crystal & case & method & remark & reacting Hf-F distance at the transition state (shorter of two) [Å] & longer of the two reacting Hf-F distances at the TS [Å] & reacting Cl-Hf distance at the transition state (shorter of two) [Å] & longer of the two reacting Cl-Hf distances at the TS [Å] \\
\hline
HfO$_{2}$ (amorphous, 6.7 surface F per nm²) & reaction F* + HfCl4 → Cl* + HfFCl3 at a full inhibitor layer of aniline (bound by aniline → aniline*; 3.3 per nm²), less one molecule per cell,, 1.19 nm² surface unit cell & r2SCAN+rVV10 & one patch of a glass that a learned potential made; the slab has a lower form & 2.27 & 2.33 & 2.51 & 3.01 \\